Simulation summary

Task: estimate the LAK with a full core hole on r2SCAN geometries result for an O atom (neighbours Zn at 2.03 Å (which has 4 O), Zn at 2.10 Å (5 O), In at 2.10 Å (5 O), In at 2.10 Å (6 O)) in amorphous oxide of In and Zn in the atomic ratio 2:1 (defect-free, quenched sample 1, 1 eV broadening, energy scale calibrated to ZnO's measured peak) (remark: such values missed their lab check; a learned potential made the glass).
Answer: photon energy at which the O K-edge absorption cross section first reaches 0.25 Mb 531.19 eV, center of gravity of the O K-edge absorption from 528 to 548 eV 538.67 eV, O K-edge XANES peak energy (peak 1 of 4) 533.1 eV, E_peak (O K-edge XAS, 2nd of 4 peaks) 537.9 eV, photon energy at the 3rd of 4 O K-edge absorption maxima 541.2 eV and energy of the 4th of 4 peaks in the oxygen K-edge X-ray absorption spectrum 544.1 eV